## dissociation of adsorbed CH3CH2I into C2H5* and I* on Ru(0001) bearing 1.3 hexafluoroacetylacetonate per nm², 1.59 nm² cell, hfac: hexafluoroacetylacetonate
rev-vdW-DF2 results
remark: this method missed its lab check on clean surfaces' barriers; any barrier to entering the layer is left out; further bonds break past the saddle
saddle-point energy with respect to the gaseous reactant: -1.48 eV

## Si0.5Ge0.5(100)-(2×1), with one H on each dimer atom, etch step (*Ge)(*Si)(*SiH)GeH + HF(g) → (*Ge)(*SiH)GeHF + *SiH (HF breaking the Ge-Si back bond), at the Ge that starts bonded to H at 1.54, Si at 2.40, Si at 2.46 and Ge at 2.44 Å, whose 2.40 Å bond breaks, 1.22 nm² cell
r2SCAN+rVV10 results
remark: this method missed its lab check on barriers; one random arrangement of the alloy
Ea (from the adsorbed state): 1.86 eV
transition state energy ETS referenced to the free reactants: 1.62 eV
reverse barrier height: 1.38 eV
largest energy rise from any state to a later one on the reaction profile (overall barrier): 1.86 eV

## amorphous In-Ga-Zn oxide (In:Ga:Zn = 2:3:1), Zn atom (neighbours O at 1.96, 1.99, 2.04 and 2.18 Å; nearest metal Ga at 2.85 Å; 5.02 Å from the defect) at an O vacancy (charge +1; the missing O was bonded to 1 In and 2 Ga; nearest metals In at 1.4 Å, Ga at 2.0 Å, Ga at 2.4 Å, In at 3.3 Å and Zn at 3.5 Å)
r²SCAN results
remark: a learned potential made the glass; this form is never the stable one in HSE06
s-projected atomic spin population (PAW sphere): 0.002 electrons
p-projected spin density integrated over the atomic PAW sphere: 0.001 electrons
d-projected spin population within the atomic PAW sphere: 0.001 electrons

## β-Si3N4(0001) surface terminated with 6.0 F and 6.0 NH per nm², ligand transfer F* + Si(CH3)3(NMe2) → NMe2* + SiF(CH3)3, which hands NMe2 to a top Si atom (originally bonded to 3 N and 1 F), 1.50 nm² slab cell
r2SCAN+rVV10 results
new nitrogen–silicon bond length in the product: 1.71 angstrom

## cubic germanium (space group Fd-3m), interstitial Na at the 30° Shockley partial, Burgers vector 1/6⟨112⟩, line along ⟨110⟩, glide plane (111), core structure: glide set, with its core atoms paired along the line, one defect per 16.1 Å of line
HSE06 on r2SCAN geometries results
remark: not checked against measurements; an electronic state is unsure
stable q (core site, EF − EV = Eg/2): 1 e
most stable charge state in the bulk with the Fermi level at mid-gap: 1 e

## baddeleyite (zirconium oxide), Hf_Zr–N_O complex, charge +2, spin 1/2, on the O site with 3 Zr at a mean 2.09 Å, about C1 symmetry, nucleus: Zr with 7 O at 2.07 to 2.31 Å, 3.15 Å from the atom with the most spin
DD-PBE0 on HSE06 geometries results
quadrupolar coupling constant of ⁹¹Zr: -44.7 MHz
site spin magnetisation (Voronoi-cell integration): 0.007 electrons

## antimony interstitial in amorphous Ni50Zr50, largest-void insertion with ionic relaxation, mean of the per-site values
RPBE on r2SCAN geometries results
remark: not checked against measurements; a learned potential made the glass
E_sol (ref. bulk Sb): -0.43 eV
E_sol at the saddle point of the easiest hop, referenced to bulk Sb: 0.51 eV

## aqueous Ga-As scission with OH⁻ as the etching species (Ga(OH)2(H2O)-AsH2 cluster for GaAs), 2 extra explicit H2O, [etchant] = 1 M, hydrolysis pathway
ωB97M-V/SMD//B3LYP-D4 results
remark: this method missed its lab check; the change with temperature is unreliable; the metal has fewer neighbors than in many solids, so may react far more easily than its film; the metal may hold too few waters; ωB97M-V's barriers on metals are below measured ones
log10 of the reaction rate per bond in 1/s from the Eyring equation at 80 °C with 1 M etchant: -0.2

## gas-phase abstraction Ir(Me-amd)(CO)2 + Cl → Ir(CH3NC(CH2)NCH3)(CO)2 + HCl, Me-amd: N,N'-dimethylacetamidinate
ωB97M-V//ωB97X-D3(BJ) results
remark: this method missed its lab check on transition metals' reaction enthalpies
enthalpy change of the reaction at 298 K: -28.4 kJ mol⁻¹
reaction Gibbs free energy (T = 100 °C, p = 1 bar): -36.0 kJ mol⁻¹
reaction Gibbs free energy (T = 200 °C, p = 1 bar): -38.6 kJ mol⁻¹
reaction Gibbs free energy (T = 300 °C, p = 1 bar): -41.5 kJ mol⁻¹
reaction Gibbs free energy (T = 400 °C, p = 1 bar): -44.4 kJ mol⁻¹

## amorphous indium gallium zinc oxide with an atomic ratio of In:Ga:Zn = 2:1:1, O atom (of a hydroxyl; neighbours In at 2.20 Å (which has 5 O), Zn at 2.27 Å (4 O), In at 2.49 Å (6 O); H at 0.977 Å; 0.98 Å from the defect) at interstitial H (charge +1; as a hydroxyl; nearest metals Zn at 2.6 Å, In at 2.6 Å, In at 2.6 Å, Zn at 3.0 Å and Ga at 3.0 Å)
r2SCAN with a full core hole results
remark: such values missed their lab check; a learned potential made the glass
defect-induced shift of the same atom's O K-edge onset: 1.84 eV
shift in the center of gravity of the O K-edge absorption relative to the same atom without the defect: 0.79 eV

## amorphous indium gallium zinc oxide with an atomic ratio of In:Ga:Zn = 1:4:1, O atom (bonded to 3 Ga at 1.88 to 1.95 Å), quenched sample no. 3, free of defects
LAK on r2SCAN geometries results
remark: such values missed their lab check; a learned potential made the glass
¹⁷O C_Q: 4.29 MHz

## diamond cubic Si (space group Fd-3m), Sn on Si's site next to interstitial Cr, charge +1, spin 5/2, about C2v symmetry, nucleus: Si with 4 Si at 2.35 to 2.42 Å and 1 Cr at 2.74 Å, 2.74 Å from the atom with the most spin
PBEsol on HSE06 geometries results
site spin magnetisation (Voronoi-cell integration): 0.072 electrons